Li₂PbIn [Fm3̄m]
functional: GGA-PBEsol
ΔEf: -0.30 eV atom⁻¹

Ge₂P₂Te, atomically thin sheet, biaxially strained in plane by -1.2%
functional: GGA-PBEsol
remark: without LO-TO splitting
top zone-centre optical mode: 379 1/cm